First-principles data

AlInO3 (P63/mmc) / PBE / V/N: 11.2 Å3/atom